DFT results

Mg2Cd2Zn3HgTe8 (Cm) by PBEsol → ΔE$_{mix}$ vs. Pmm2 MgCdHg$_{2}$Te$_{4}$ and Pmm2 MgCdZn$_{2}$Te$_{4}$ 0.891 meV per atom